Computed values

Within DFT (PBE), Mn<sub>3</sub>La<sub>2</sub>Ge<sub>5</sub> (#72) is found to have a mean atomic volume of 18.9 A^3/atom.